First-principles data

Within r2SCAN+U, Mn2TiSnO6 (R3) is found to have a magnetic moment per atom of 0.00 μB per atom.
NiIrGa (Cm) was studied in r2SCAN meta-GGA, where its magnetic moment per atom equals 0.20 μB per atom.
trigonal CsAgOsBr$_6$ (P312, no. 149) was studied in r2SCAN+rVV10, where its magnetic moment per atom equals 0.00 μB per atom.
rhombohedral Zr$_3$Co$_8$Cu (R3m, no. 160) was studied in r2SCAN meta-GGA, where its magnetic moment per atom equals 0.80 μB per atom.
Within r2SCAN meta-GGA, hexagonal ZrFe$_5$ (P6/mmm, no. 191) is found to have a magnetic moment per atom of 1.89 μB per atom.
Within r2SCAN meta-GGA, Pu2RuAg (P4/mmm) is found to have a magnetic moment per atom of 2.70 μB per atom.
Within r2SCAN meta-GGA, tetragonal CoIr$_2$Ga$_3$ (P4/mmm, no. 123) is found to have a magnetic moment per atom of 0.00 μB per atom.
Within r2SCAN meta-GGA, Ti3FeRh2 (Cmmm) is found to have a magnetic moment per atom of 0.19 μB per atom.
Within r2SCAN+rVV10, monoclinic CeScI$_4$ (P2/m, no. 10) is found to have a magnetic moment per atom of 0.50 μB per atom.
monoclinic MgMn$_5$Se$_6$ (C2/m, no. 12) was studied in r2SCAN meta-GGA, where its magnetic moment per atom equals 0.00 μB per atom.
tetragonal FePdPt$_4$P (P4/mmm, no. 123) was studied in r2SCAN meta-GGA, where its magnetic moment per atom equals 0.00 μB per atom.
tetragonal TaV$_2$Au$_2$ (I4/mmm, no. 139) was studied in r2SCAN meta-GGA, where its magnetic moment per atom equals 0.00 μB per atom.
Within r2SCAN meta-GGA, tetragonal MgTi$_2$Al$_2$ (P4/mbm, no. 127) is found to have a magnetic moment per atom of 0.00 μB per atom.
Within r2SCAN+rVV10, Fr2NaAmI6 (Fm-3m) is found to have a magnetic moment per atom of 0.60 μB per atom.
Within r2SCAN+rVV10, triclinic ZrBr$_2$ (P$\bar{1}$, no. 2) is found to have a magnetic moment per atom of 0.00 μB per atom.
monoclinic BaFeF$_5$ (P2$_1$/c, no. 14) was studied in r2SCAN+U, where its magnetic moment per atom equals 0.00 μB per atom.
rhombohedral K$_3$Ce$_3$ThSe$_8$ (R$\bar{3}$m, no. 166) was studied in r2SCAN+rVV10, where its magnetic moment per atom equals 0.07 μB per atom.
Within r2SCAN meta-GGA, tetragonal MgNiRh$_2$N (P4/mmm, no. 123) is found to have a magnetic moment per atom of 0.06 μB per atom.
Within r2SCAN+rVV10, monoclinic La$_6$RuTe$_5$ (C2/m, no. 12) is found to have a magnetic moment per atom of 0.00 μB per atom.
Within r2SCAN+U, triclinic Cs$_2$Pu$_3$O$_8$(SeO$_3$)$_2$ (P$\bar{1}$, no. 2) is found to have a magnetic moment per atom of 0.29 μB per atom.
Within r2SCAN meta-GGA, tetragonal Ti$_3$MnRu$_2$ (P4/mmm, no. 123) is found to have a magnetic moment per atom of 0.00 μB per atom.
Within r2SCAN+U, monoclinic KFeCrF$_6$ (C2/c, no. 15) is found to have a magnetic moment per atom of 0.78 μB per atom.
Within r2SCAN meta-GGA, tetragonal Rb$_2$TcClF$_5$ (I4mm, no. 107) is found to have a magnetic moment per atom of 0.00 μB per atom.
monoclinic Co$_3$RhSe$_8$ (C2/m, no. 12) was studied in r2SCAN+rVV10, where its magnetic moment per atom equals 0.00 μB per atom.
Within r2SCAN meta-GGA, tetragonal FeNi$_2$Cu (I4/mmm, no. 139) is found to have a magnetic moment per atom of 1.06 μB per atom.
trigonal CeGdNi$_2$As$_2$ (P$\bar{3}$m1, no. 164) was studied in r2SCAN meta-GGA, where its magnetic moment per atom equals 1.36 μB per atom.
tetragonal CoNi$_2$Al$_3$ (P4/mmm, no. 123) was studied in r2SCAN meta-GGA, where its magnetic moment per atom equals 0.15 μB per atom.
Within r2SCAN+U, triclinic Cu$_2$CoTi$_3$(PO$_4$)$_6$ (P1, no. 1) is found to have a magnetic moment per atom of 0.00 μB per atom.
Within r2SCAN+rVV10, orthorhombic NpIBr3 (Pmma) is found to have a magnetic moment per atom of 0.00 μB per atom.
Within r2SCAN meta-GGA, tetragonal Ag2MnAlS4 (silver manganese aluminum sulfide) (I-4) is found to have a magnetic moment per atom of 0.50 μB per atom.
orthorhombic CsRhUS$_3$ (Cmcm, no. 63) was studied in r2SCAN+rVV10, where its magnetic moment per atom equals 0.00 μB per atom.
VO(H2PO2)2·H2O (C2/c) was studied in r2SCAN+U+rVV10, where its magnetic moment per atom equals 0.07 μB per atom.